Calculated properties

| Formula | Functional | Remark | Energy barrier for migration along [1$\bar{1}$0] of the pair formed by Al on a Cu site and a Cu vacancy [eV] | Energy barrier for migration along [11$\bar{3}$] of the pair formed by Al on a Cu site and a Cu vacancy [eV] | Al interstitial/interstitialcy migration energy, [1$\bar{1}$0] direction [eV] |
|---|---|---|---|---|---|
| Al diffusion along the Σ11 (332)[1$\bar{1}$0] symmetric tilt grain boundary in fcc Cu | PBEsol | the same calculation in r2SCAN missed its lab check | 0.76 | 1.21 | 0.68 |